Simulation summary

lithium bromide (P6₃/mmc) by PBE+D3(BJ) -> bulk elastic modulus 32 GPa; vs expt.: LiBr (NaCl structure, Fm-3m): bulk modulus 23.8 GPa (298 K, adiabatic)
W2TeO9 (Imma), Imma order with 44% unlike pairs by r²SCAN (remark: doubtful: it includes the strain energy of another functional's geometry) -> ΔE_f -1.8 eV/atom
WMoSSe₃ (P3m1), -2.25% (0001) biaxial strain by PBE+D3(BJ) -> volume per atom 18 Å^3/atom
tantalum rhenium molybdenum phosphide (Ta₂ReMoP₄) (P3m1) by LDA (remark: doubtful: it includes the strain energy of another functional's geometry) -> ΔE_f -0.7 eV/atom